{"formula": "TiN (titanium nitride)", "sg": "Fm-3m", "case": "B randomly substituted for N, 2.9 per 100 lattice sites, or 6% of the N sites", "xc": "DFT-PBEsol", "typical nearest-neighbour B–B separation [Å]": 4.50, "typical shortest B–N distance for each B atom [Å]": 2.99, "typical shortest B–Ti distance for each B atom [Å]": 2.13, "typical nearest-neighbour N–N separation [Å]": 2.97, "typical shortest N–Ti distance for each N atom [Å]": 2.10, "typical nearest-neighbour Ti–Ti separation [Å]": 2.97}